{"formula": "Hf5CN4", "sg": "R-3m", "case": "-0.75% biaxial strain in the (0001) plane", "xc": "LDA", "strain component in the direction normal to (0001) [%]": 0.624}
{"formula": "Sc4InN5", "sg": "R-3m", "case": "+1.6% biaxial strain in the (0001) plane", "xc": "PBE", "strain component in the direction normal to (0001) [%]": -0.735}
{"formula": "Zn2SnGeO6", "sg": "R3", "case": "under biaxial strain of -1.6% in the (0001) plane", "xc": "PBEsol", "strain component in the direction normal to (0001) [%]": 1.486}
{"formula": "Nb6CN2", "sg": "P-3m1", "case": "-1% biaxial strain in the (0001) plane", "xc": "r2SCAN", "strain component in the direction normal to (0001) [%]": 0.842}
{"formula": "PtPdSi", "sg": "P-62m", "case": "under biaxial strain of -1% in the (0001) plane", "xc": "PBE", "strain component in the direction normal to (0001) [%]": 1.521}
{"formula": "TiTaAl2", "sg": "P3m1", "case": "under biaxial strain of -2.4% in the (0001) plane", "xc": "PBE", "strain component in the direction normal to (0001) [%]": 1.442}
{"formula": "WMoSe2Te2", "sg": "P-6m2", "case": "under biaxial strain of +0.75% in the (0001) plane", "xc": "r2SCAN+D3(BJ)", "strain component in the direction normal to (0001) [%]": -0.339}
{"formula": "TiSiC2", "sg": "P3m1", "case": "under biaxial strain of +2% in the (0001) plane", "xc": "PBEsol", "strain component in the direction normal to (0001) [%]": -1.236}
{"formula": "Au2In3Sb", "sg": "R3m", "case": "under biaxial strain of -1% in the (0001) plane", "xc": "PBEsol", "strain component in the direction normal to (0001) [%]": 1.189}
{"formula": "Li6CdIn5", "sg": "P3m1", "case": "under biaxial strain of -0.8% in the (0001) plane", "xc": "PBEsol", "strain component in the direction normal to (0001) [%]": 0.157}
{"formula": "TiTaNb2N4", "sg": "P3m1", "case": "+1.5% biaxial strain in the (0001) plane", "xc": "r2SCAN", "strain component in the direction normal to (0001) [%]": -0.695}
{"formula": "PrTiO3", "sg": "R-3c", "case": "under biaxial strain of -2% in the (0001) plane", "xc": "PBE", "strain component in the direction normal to (0001) [%]": 1.918}